Computed values

We ran rev-vdW-DF2 on *CH3N(C)CHCH(O)N(CH3)CH3 → *CH3N(C)CHCH(O)N(CH2)CH3 + *H over Co(0001) (remark: not checked against measurements) and found that its ΔE of reaction with adsorbates at infinite separation is 0.02 eV.
When the reaction Hf(Me2amd)* + H(Me2amd)(g) → Hf(Me2amd)2* + H* (on O) (Me2amd = N,N'-dimethylacetamidinate) at a top Hf atom (originally bonded to 6 O) on bare monoclinic HfO2(-111) (1.31 nm² cell) is calculated with rev-vdW-DF2//r2SCAN+rVV10 (remark: not checked against measurements; a state may be metastable), the energy of reaction for ligand uptake is -0.71 eV.
When an O atom (in C5H7O2; bonded to C, and to 2 La of the surface) of reacted acetylacetone (enol) (split into C5H7O2 (on La) and H (on O)) on hexagonal La2O3 with a bare (0001) surface (θ = 0.83 nm⁻²) is calculated with r2SCAN ΔSCF on r2SCAN+rVV10 geometries (remark: its lab check passed, but had no case like this; other products may be lower; a little less sure, as it converged slowly), the O 1s binding energy (referenced to the vacuum level of the adsorbate-free surface, calibrated to one measured line) is 536.14 eV.
We ran r2SCAN on H_i near the interfaces of HfO2 with a SiO2 interlayer on Si(001) (2.0 Å inside the amorphous HfO2 layer from interface 3 (second SiO2/HfO2 boundary), coordinated by 1 O when q = +1 and by 2 Hf when q = -1) (remark: one site in one model; its depth differs with its charge; the same calculation in HSE06 missed its lab check) and found that its ε(+1/-1) − E_VBM, Si is 0.08 eV.